Compound  Space group  System  Functional  Remark  Result
clean RuAl(110) surface  -  ordered monolayer of the thiol C6HF5S (R-SH → RS* + ½ H2, R = pentafluorophenyl), 2.66 molecules per nm², 1 per cell  BEEF-vdW on rev-vdW-DF2 geometries  not checked against measurements; r2SCAN+rVV10's magnetism here may be an artefact; a packing with broken molecules is lower, so the layer may not last  reaction energy per molecule (from the uncoated surface and the gas, negative if favourable) -1.92 eV
free-standing (100) slab of cubic (Fm-3m) HfO$_{2}$ with 6 cation layers  -  with 2 H2O taken up on each face per 25 Å² cell  PBEsol on r2SCAN+rVV10 geometries  the same calculation in r2SCAN+rVV10 missed its lab check; the film left that phase as it relaxed, and what it became depends on the search; the bare film was held to its symmetry  energy change from the bare film (per H2O taken up, negative if favorable) -2.481 eV
gaseous Ni(tmeda)F2  -  tmeda: tetramethylethylenediamine  ωB97X-D3(BJ)  -  dipole moment 6.29 D
MoO$_{2}$Cl$_{2}$/Nb(110), clean surface  -  coverage 0.81 per nm², intact  r2SCAN+rVV10  partly dissociated, with a bond stretched by over 18%  shortest bond from adsorbate Cl to surface Nb 2.65 Å; shortest bond from adsorbate Mo to surface Nb 2.46 Å; shortest bond from adsorbate O to surface Nb 2.14 Å; largest change in Mo-O bond length on adsorption 0.437 Å; largest change in Mo-Cl bond length on adsorption 0.325 Å
AlH$_{2}$Cl* → AlHCl* + H* on θ-CuAl$_{2}$(101) (Al/Cu-terminated)  -  -  RPBE//rev-vdW-DF2  this method puts whole depositions too far uphill  reaction energy (each species adsorbed separately) -0.19 eV
reaction SiN(CH3)2* + H* → HN(CH3)2* + Si* on Si/Ti-terminated Ti5Si3(0001)  -  -  optB88-vdW//rev-vdW-DF2  not checked against measurements; the program warned about an electronic state  reaction energy (each species adsorbed separately) 1.30 eV
columbium carbide (NbC)  Fm$\bar{3}$m  in tension along [110], other stresses relaxed  r²SCAN  past the first instability in r2SCAN  shortest Nb-C distance (among the unstrained crystal's neighbours, at the highest stress) 2.11 Å; longest Nb-C distance (among the unstrained crystal's neighbours, at the highest stress) 2.65 Å
the aqueous oxidation of the Ge-Si bond of GeH(OH)2-SiH3 (a cluster model of SiGe) by ClO⁻  -  3 further explicit waters, etchant at 1 mol/L, multistep oxidation  r2SCAN-D4/SMD//B3LYP-D4  this method missed its lab check; only the oxidant's O transfer was searched, and its Cl transfer may be much faster; ωB97M-V's barriers for Ge and SiGe are far above those from measured etch rates  Gibbs energy barrier at 25 °C (largest rise from the reactants or any minimum reached first) 27.8 kJ/mol; log10 of the Eyring rate per bond in s⁻¹ (25 °C, 1 mol/L of etchant) 7.9
non-crystalline In-Ga oxide of metal composition In:Ga = 2:1  -  O atom (bonded to 4 In; 2.36 Å from the defect) at interstitial H (charge -1; as a hydroxyl; nearest metals In at 2.4 Å, In at 2.5 Å, In at 2.5 Å, In at 2.9 Å and Ga at 3.2 Å)  HSE06 on r2SCAN geometries  such values missed their lab check; a learned potential made the glass; it may ionize in a larger cell; metals trap two of the electrons, and in HSE06 such forms are almost never as stable as charge +1; includes a lasting rearrangement of the glass; the sign means little, as η is near 1  quadrupole coupling C_Q of ¹⁷O -2.71 MHz
SiH3(NMe2) adsorbed on α-cristobalite SiO2(101) with 4.9 OCH3 per nm²  -  coverage 0.61 per nm², reacted: split into SiH3 (on O) and C3H9N (with CH3 from the surface, unbound), 1 Si-N bond opened  RPBE-D3//r2SCAN+rVV10  not checked against measurements; other products may be lower  reactive adsorption energy from the gas (negative if exothermic) -1.50 eV
zirconium boride (ZrB$_{2}$)  P6/mmm  Re dissolved, rich limits set by the pure elements or spontaneous vacancies, ignoring other compounds  RPBE on r2SCAN geometries  the same calculation in r2SCAN missed its lab check; may not be converged with the cell's size; this route is in doubt  equilibrium activation energy of diffusion by Zr vacancies, from its most stable site (Zr-rich) 9.87 eV; equilibrium activation energy of diffusion by Zr vacancies, from its most stable site (B-rich) 6.88 eV
bilayer of GaSe-type GaInS2 (S-Ga-In-S from the bottom) on ZrS2 midway between AbC AbbA and AbC BccB stacking  -  sites lettered from the bottom, anions in capitals, strained to a common lattice  HSE06-D3(BJ) on r2SCAN+rVV10 geometries  not checked against measurements; sensitive to the layer spacing, which this method didn't relax  energy relative to AbC AbbA stacking 31.20 meV per unit cell
CuAu-type InGaAs$_{2}$  -  point defect $\mathrm{Cd_{Ga}}$, In and Ga in alternate (001) planes (the real alloy is mostly random), charge -1  r²SCAN  such values missed their lab check, which had only other elements; one k-point can split like atoms by about 0.3 eV  initial-state In 3d binding-energy shift from the perfect crystal (mean over 8 atoms 4.2 Å from the defect's centre) -0.27 eV; initial-state Ga 2p binding-energy shift from the perfect crystal (mean over 4 atoms 4.2 Å from the defect's centre) -0.33 eV
dinickel silicide (Ni$_{2}$Si)  Pnma  freestanding 0.74-nm-thick (100)-oriented thin film, 18 atomic layers, both faces Ni-terminated and cut 0.63 Å above the next Ni layer, 300 K, current along [010], by projection on atomic spheres  r²SCAN  -  share of the ballistic conductance (layer 7 from the top, Ni) 10.8 %; share of the ballistic conductance (layer 8 from the top, Ni) 5.5 %; share of the ballistic conductance (layer 9 from the top, Si) 0.9 %
Cl$_{2}$/Pd(111), clean surface  -  coverage 0.95 per nm², reacted: split into 2 × Cl (on Pd), 1 Cl-Cl bond opened  vdW-DF2  -  shortest bond from adsorbate Cl to surface Pd 2.55 Å
the third transition state in the aqueous cleavage of the Si-Ge bond of SiH(GeH3)(SiH3)-GeH3 (a cluster model of SiGe) by OH⁻  -  3 further explicit waters, etchant at 1 mol/L, associative path; at this point: H transfer  ωB97M-V/SMD//B3LYP-D4  -  intrinsic atomic orbital charge on the central Si 0.72 e; intrinsic atomic orbital charge on the leaving Ge -0.10 e